Computed values

AlGaHf4 (P4/mcc, no. 124) by r2SCAN -> Fermi-level density of states 0.87 per eV per atom
CrK2O3 (C2/c, no. 15) by r2SCAN+U -> hole effective mass at 4° from the c axis 8.3 m0